Calculated properties

| crystal | symmetry | system | theory | remark | E_b to the dislocation (E_b > 0 attractive), E_F − E_VBM = 0.16 eV [eV] | E_b to the dislocation (E_b > 0 attractive), E_F − E_VBM = 1.11 eV [eV] |
|---|---|---|---|---|---|---|
| Si | Fd-3m | interstitial Ag at the 30° Shockley partial, Burgers vector 1/6⟨112⟩, line along ⟨110⟩, glide plane (111), core structure: glide set, with its core atoms paired along the line, one defect per 15.4 Å of line | HSE06 on r2SCAN geometries | the same calculation in r2SCAN missed its lab check | 1.33 | 1.51 |